TiFePb (P6₃/mmc) by PET-OMat-S (machine-learned potential) (remark: not the ground state) => lowest optical phonon at the zone centre (negative if imaginary) -61.14 cm⁻¹
CaAg₂SnS₄ (I222) by PET-OMAD-S (machine-learned potential) (remark: doubtful: it relaxed to a cell whose proportions differ from the given one's by over 8%) => lowest optical phonon at the zone centre (negative if imaginary) 46.97 cm⁻¹
Sr₄N₂HBr (R3̄m) by SevenNet-l3i5 (machine-learned potential) => lowest optical phonon at the zone centre (negative if imaginary) 38.75 cm⁻¹
ordered Ga₀.₅Al₀.₅Se (I4/mcm) by DFT-PBEsol => lowest optical phonon at the zone centre (negative if imaginary) -50.89 cm⁻¹